rev-vdW-DF2 gives the band of the C-H stretch of CH3 bonded to Si (the lower in wavenumber of 2 such; one mode per cell) at the reacting site after the step SiMe3* → SiMe2* + Me* (earlier: SiMe3(NMe2) dissociates at its bond to NMe2) on clean Ru(0001) surface (1.0 nm² cell) (remark: such values missed their lab check in r2SCAN+rVV10; the product may have lower forms) a harmonic vibrational wavenumber ν̃ of 2664 cm^-1.